We ran MACE-MPA-0 (machine-learned potential) on Ag2HgSiTeSe3 in Pmn2_1, No. 31 and found that its GH is 11.71 GPa, its isotropic Young's modulus in the Voigt–Reuss–Hill (VRH) scheme is 31.89 GPa, its Γ-point frequency of the computational cell's topmost phonon branch is 369.1 1/cm, its energy of mixing ΔE_mix (reference states: Ag2HgSiTe4 and Ag2HgSiSe4, both in space group Pmn21) is 11.96 meV per atom, its Hill-averaged Poisson ratio is 0.361 and its aggregate compressional wave velocity VP is 3.014 km/s.